Computed values

At the r2SCAN with HSE06 band edges level, ZnO(0001) with an AuZn overlayer (remark: this method failed its lab check) shows an electron barrier of 0.19 eV and a hole barrier of 2.31 eV.